Computed values

When the reaction [C6H5N]H* + Mo(NtBu)2(NMe2)2 → [C6H5N]Mo(NtBu)2(NMe2)* + HNMe2 (Mo(NtBu)2(NMe2)2 = bis(tert-butylimido)bis(dimethylamido)molybdenum) at a full inhibitor layer of aniline (bound by aniline → C6H6N* + ½ H2; 4.5 per nm²), less one molecule per cell, on bare TiN(100) (1.78 nm² cell) is calculated with optB88-vdW//r²SCAN+rVV10 (remark: not checked against measurements), the overall energy change of reaction from isolated reactants to isolated products is 1.36 eV.
When the reaction SiH3* + H* → SiH2* + H2(g) (elimination from an adsorbed fragment; the group's H leaves with the other site's H) at two neighbouring top atoms (C-SiH3 and C-H) on otherwise hydrogen-covered (000-1) face of 4H-SiC (slab area 0.98 nm² per cell) is calculated with HSE06-D3(BJ)//r²SCAN+rVV10 with a CCSD(T) cluster correction (remark: not checked against measurements), the reaction energy to the separated products is 2.07 eV, the reaction energy (to the adsorbed products, before desorption) is 2.00 eV and the ΔE for desorption of the volatile product is 0.07 eV.
When the surface reaction Mo(CH₃)Cl₂_ads → Mo(CH₃)Cl_ads + Cl_ads on single-crystal Mo(110) is calculated with r²SCAN+rVV10//rev-vdW-DF2 (remark: this method puts whole depositions too far uphill), the ΔE of reaction with adsorbates at infinite separation is -0.79 eV.
When the reaction HfCp2Cl2 → C10H9Cl2Hf* + H* (by C-H scission; HfCp2Cl2 = dichlorobis(cyclopentadienyl)hafnium) at a full inhibitor layer of (dimethylamino)trimethylsilane (bound by SiMe3(NMe2) → SiC5H14N* + ½ H2; 2.0 per nm²) on bare W(110) (1.48 nm² cell) is calculated with r²SCAN+rVV10 (remark: not checked against measurements; the inhibitors move aside, over an unknown barrier), the energy change of reaction from isolated reactants to adsorbed products is -1.37 eV.
When the reaction In-O + HF → In-F + H-O of one molecule with one In-O bond in a-In₂O₃ (one bond selected for low product energy, r = 2.05 Å, CN(attacked In) = 5 O, CN(leaving O) = 3 In, angles to the bond at the leaving atom 100° and 141°) is calculated with r²SCAN on r²SCAN+rVV10 geometries (remark: the same calculation in r2SCAN+rVV10 missed its lab check on reaction energies; a learned potential made the glass; other bonds change too; the search is unsure in glasses with a metal; the molecule falls apart with no barrier; the attacked bond doesn't fully break), the net reaction energy E_rxn (reference: molecule in vacuum and empty glass matrix, negative values favorable) is -1.23 eV.
We ran r²SCAN+rVV10//rev-vdW-DF2 on the reaction Al(CH3)2(Cp)* → Al(CH3)2* + (Cp)* on Al-terminated θ-CuAl2(001) (remark: this method puts whole depositions too far uphill) and found that its ΔE of reaction with adsorbates at infinite separation is -0.17 eV.
We ran r²SCAN on r²SCAN+rVV10 geometries on the reaction Si-O + HBr → Si-Br + H-O of one molecule with one Si-O bond in organosilicate glass (SiCOH) with 25% of the bridging O atoms replaced by CH₂ (Si₃₂C₁₆O₄₈H₃₂ supercell) (on average for 3 bonds taken as representative) (remark: the same calculation in r2SCAN+rVV10 missed its lab check on reaction energies; the glass is a bond-switching model; at some sites the attacked bond doesn't fully break) and found that its net reaction energy E_rxn (reference: molecule in vacuum and empty glass matrix, negative values favorable) is 1.39 eV.
We ran optB88-vdW//rev-vdW-DF2 on Ta(CH₂)(CH₃)₂Cl₂* → Ta(CH₃)₂Cl₂* + CH₂* on Al-terminated Al₃Ta(110) (remark: this method puts whole depositions too far uphill) and found that its ΔE of reaction with adsorbates at infinite separation is -0.56 eV.
We ran RPBE//rev-vdW-DF2 on the reaction AlH3* + CoCl2* → AlH3Cl* + CoCl* on Al/Co-terminated CoAl(110) (remark: this method puts whole depositions too far uphill; the program warned about an electronic state) and found that its ΔE of reaction with adsorbates at infinite separation is -0.79 eV.
When the elementary step C₂H₅* → CH₃CH* + H* on the Si-terminated (011) surface of MnP-type RhSi (axes b < a < c) is calculated with optB88-vdW//rev-vdW-DF2 (remark: not checked against measurements), the ΔE of reaction with adsorbates at infinite separation is 0.73 eV.
We ran RPBE//rev-vdW-DF2 on the reaction CH2NH2* → CHNH2* + H* on Ru(0001) (remark: not checked against measurements) and found that its ΔE of reaction with adsorbates at infinite separation is -0.19 eV.
When the reaction Ru(EtCp)* + H* → Ru* + EtCpH* on Al-terminated RuAl(100) (EtCpH: 1-ethylcyclopentadiene) is calculated with optB88-vdW//rev-vdW-DF2 (remark: this method puts whole depositions too far uphill), the ΔE of reaction with adsorbates at infinite separation is 1.49 eV.
When SiCl₄(ads) → SiCl₃(ads) + Cl(ads) on Si-terminated CoSi₂(111) is calculated with rev-vdW-DF2 (remark: not checked against measurements), the ΔE of reaction with adsorbates at infinite separation is -0.87 eV.
When the reaction SnCl4(g) + H* → SnCl3* + HCl(g) (exchange with a surface group; the two bonds swap partners) at a surface Si atom on H/Si(001)-(2×1) (periodic surface cell, 2.36 nm²) is calculated with rev-vdW-DF2//r²SCAN+rVV10 (remark: not checked against measurements; other bonds change too), the reaction energy after desorption of the gaseous product, relative to the separated reactants is -0.41 eV, the ΔE_rxn from the separated reactants to the adsorbed products, prior to desorption is -0.66 eV and the energy cost of desorbing the gaseous product from the surface is 0.25 eV.
We ran optB88-vdW//rev-vdW-DF2 on the reaction AlCl* + H* → Al* + HCl* on Ir(111) (remark: this method puts whole depositions too far uphill) and found that its ΔE of reaction with adsorbates at infinite separation is 2.20 eV.
We ran r²SCAN+rVV10//rev-vdW-DF2 on the reaction CH3CC* → CH3C* + C* on Ru/Si-terminated CsCl-type RuSi(110) (remark: not checked against measurements) and found that its ΔE of reaction with adsorbates at infinite separation is 0.52 eV.
When the reaction Ti(CH3)2Cp2* → Ti(CH2)(CH3)Cp2* + H* on Si-terminated C49-TiSi2(021) (axes a < c < b) is calculated with r²SCAN+rVV10//rev-vdW-DF2 (remark: this method puts whole depositions too far uphill), the ΔE of reaction with adsorbates at infinite separation is -0.49 eV.
We ran r²SCAN+rVV10 on the reaction PH3 → PH2* + H* (with the H going to the surface's O) on amorphous Al2O3 with 7.2 OH per nm² (1.11 nm² cell) (remark: not checked against measurements; one patch of a glass that a learned potential made; other bonds change too; the slab has a lower form) and found that its energy change of reaction from isolated reactants to adsorbed products is 0.09 eV.
When the reaction Mo(CO)6 → MoC6O6(NH2)* (in which the surface's Si-N bond parts, with what it took from the surface in brackets) at a full inhibitor layer of butanal (bound by butanal → C4H8O*; 0.9 per nm²) on amorphous Si₃N₄ surface with 4.3 NH₂ nm⁻² and 4.3 NH nm⁻² (simulation cell cross-section 1.16 nm²) is calculated with HSE06-D3(BJ)//r²SCAN+rVV10 (remark: not checked against measurements; its edge-sharing tetrahedra may be unusually reactive; one patch of a glass that a learned potential made; the slab has a lower form), the energy change of reaction from isolated reactants to adsorbed products is -0.64 eV.
When the reaction C2H5* → C2H4* + H* on Si-terminated IrSi(011) (axes b < a < c) is calculated with r²SCAN+rVV10//rev-vdW-DF2 (remark: not checked against measurements), the ΔE of reaction with adsorbates at infinite separation is 0.32 eV.
When the reaction O-[C3H9Si]* + MoCl5 → O-MoCl4* + [C3H9Si]Cl at a full inhibitor layer of (dimethylamino)trimethylsilane (bound by SiMe3(NMe2) + H* → SiC3H9* + C2H7N; 3.0 per nm²), less one molecule per cell, on monoclinic ZrO₂(-111), hydroxylated (4.5 bridging OH per nm²) (simulation cell cross-section 1.33 nm²) is calculated with optB88-vdW//r²SCAN+rVV10 (remark: not checked against measurements; other bonds change too), the energy change of reaction from isolated reactants to adsorbed products is -2.80 eV and the overall energy change of reaction from isolated reactants to isolated products is -2.11 eV.
We ran r²SCAN+rVV10 on the reaction Si-CH3 + H2O → Si-OH + CH4 of one molecule with one Si-CH3 bond in organosilicate glass (SiCOH) with two methyl groups to three Si (modelled as Si27C18O45H54) (at one 1.83 Å bond picked for a low transition state, with the attacked Si bonded to 3 O and 1 C, and the leaving C to 3 H and 1 Si at angles of 111°, 111° and 111° to the bond) (remark: this method missed its lab check on reaction energies; the glass is a bond-switching model) and found that its reaction energy (relative to the gas-phase molecule and pristine glass, by-product in the gas phase, negative if exothermic) is -1.16 eV.
We ran r²SCAN+rVV10 on the reaction Ru(tmm)(CO)3 → Ru(tmm)(CO)2* + CO (Ru(tmm)(CO)3 = tricarbonyl(trimethylenemethane)ruthenium) on amorphous SiO₂ surface bearing 4.1 OH groups per nm² (simulation cell cross-section 1.45 nm²) (remark: not checked against measurements; one patch of a glass that a learned potential made; the slab has a lower form) and found that its energy change of reaction from isolated reactants to adsorbed products is 0.85 eV, its overall energy change of reaction from isolated reactants to isolated products is 0.93 eV and its reaction energy for desorption of the gaseous product is 0.08 eV.
We ran r²SCAN+rVV10//rev-vdW-DF2 on CH₃CH* dissociation to CH₃* + CH* on Si-terminated MoSi₂(112) (tetragonal phase) (remark: not checked against measurements; the surface itself rearranges) and found that its ΔE of reaction with adsorbates at infinite separation is -0.85 eV.
We ran r²SCAN+rVV10//rev-vdW-DF2 on the reaction iPr-dad* → CH3CH(CH2)NCHCHNCH(CH3)CH3* + H* on Ni-terminated δ-Ni2Si(100) (axes b < a < c) (iPr-dad: 1,4-diisopropyl-1,4-diazabutadiene) (remark: not checked against measurements) and found that its ΔE of reaction with adsorbates at infinite separation is 0.81 eV.
When the reaction Rh(CH2CHCH2)(CO)2* → Rh(CH2CHCH)(CO)2* + H* on Al/Rh-terminated RhAl(110) is calculated with rev-vdW-DF2 (remark: this method puts whole depositions too far uphill), the ΔE of reaction with adsorbates at infinite separation is 0.04 eV.
We ran r²SCAN on r²SCAN+rVV10 geometries on the reaction Zr-O + HF → Zr-F + H-O of one molecule with one Zr-O bond in a-Zr₂Al₂O₇ (for one 2.03 Å bond chosen for a low-energy transition state, attacked Zr bonded to 7 O, leaving O bonded to 1 Al and 2 Zr at 104° and 129° to that bond) (remark: the same calculation in r2SCAN+rVV10 missed its lab check on reaction energies; a learned potential made the glass; other bonds change too; the search is unsure in glasses with a metal; the molecule falls apart with no barrier; the attacked bond doesn't fully break) and found that its net reaction energy E_rxn (reference: molecule in vacuum and empty glass matrix, negative values favorable) is -0.68 eV.
When AlHCl2* → AlCl2* + H* on Cu(111) is calculated with r²SCAN+rVV10//rev-vdW-DF2 (remark: this method puts whole depositions too far uphill), the ΔE of reaction with adsorbates at infinite separation is -0.14 eV.
We ran RPBE//r²SCAN+rVV10 on the etch step *Hf + *OH + HF(g) + NH3(g) → *Hf-F + H2O(g) + NH3(g) (HF turning OH into H2O, with NH3 as the proton's relay) on aminated monoclinic HfO₂(001) with 3.8 nm⁻² of bridging NH₂ and 3.8 nm⁻² of bridging OH (1.06 nm^2 surface supercell) (remark: not checked against measurements; other bonds change too; the surface is metastable, as it has a lower form) and found that its ΔEr from isolated reactants to desorbed products is -0.50 eV, its ΔE_rxn (separated reactants → adsorbed products, before desorption) is -0.83 eV and its desorption energy of the two gaseous products together is 0.33 eV.
We ran RPBE//rev-vdW-DF2 on CH₃CHCHC_ad → CH₂CHCHC_ad + H_ad on Al-terminated γ-TiAl (110) (remark: not checked against measurements) and found that its ΔE of reaction with adsorbates at infinite separation is 0.09 eV.
When the reaction HfCp(OMe)3 → C8H13HfO3* + H* (by C-H scission; HfCp(OMe)3 = (cyclopentadienyl)trimethoxohafnium) on pristine Co(0001) (simulation cell cross-section 0.84 nm²) is calculated with RPBE//r²SCAN+rVV10 (remark: not checked against measurements), the reaction energy from the separated reactants to the adsorbed products, with the surface annealed is 0.77 eV.
When the reaction Rh(CH2CHCH2)3* → Rh(CH2CHCH2)2* + CH2CHCH2* on Rh(211) is calculated with optB88-vdW//rev-vdW-DF2 (remark: this method puts whole depositions too far uphill), the ΔE of reaction with adsorbates at infinite separation is -1.34 eV.